Within r²SCAN with half a core hole, an O atom (neighbours Ga at 1.94 Å (which has 5 O), In at 2.16 Å (5 O), In at 2.16 Å (6 O), Ga at 2.31 Å (5 O)) in InGaZnO<sub>4</sub> quenched into the amorphous state at 3 K ps⁻¹ (quenched sample no. 1, free of defects, convolved with a 1 eV broadening function, energies calibrated on the observed peak of ZnO) (remark: not checked against measurements; a learned potential made the glass) is found to have an O K-edge absorption intensity at the top of peak 1 of 3 (as a cross section) of 0.79 Mb, an O K-edge XANES peak height (absolute cross section, 2nd of 3 peaks) of 1.33 Mb and an oxygen K-edge X-ray absorption cross section at peak 3 of 3 of 0.42 Mb.